Computed values

* BiSb₃Sn₂Te₈ (space group Cm), neutral V_Te center (site 5 of 8), 42 atoms per supercell, pure elements as reference: SCAN+rVV10 defect formation energy 1.55 eV
* Ge₂Hf₃SiTi₃ (space group P31m), neutral Hf_Ti center, 27 atoms per supercell, pure elements as reference: mBEEF (remark: doubtful: it includes the strain energy of another functional's geometry) defect formation energy 0.30 eV
* CaMgSr₁₄ (space group P4/mmm): HSE06 density of states within about 0.4 eV of the Fermi energy 1.026 states/eV per atom
* Ni6TiSi2Ge2 (space group Amm2): vdW-DF-C09 density of states within about 0.4 eV of the Fermi energy 0.574 states/eV per atom